Computed values

Sn at the Mo(110)/TiN(111) coincidence interface with N-terminated TiN, solute at the most compressed of the Mo sites, 0.98 nm² of interface per solute, matching 14:13 surface unit cells, rotated 0.8°, TiN at 0.2% and -2.7% strain / r²SCAN (remark: not checked against measurements; an idealized interface, with no sites tried inside the TiN) / segregation energy relative to a substitutional site in bulk Mo (negative = favorable segregation) 1.73 eV
V at the Σ5 (310)[001] symmetric tilt grain boundary in bcc Mo, most stable interstitial site, one solute atom per 0.78 nm² / r²SCAN (remark: this method missed its lab check) / segregation energy relative to a substitutional site in bulk Mo (negative = favorable segregation) 1.84 eV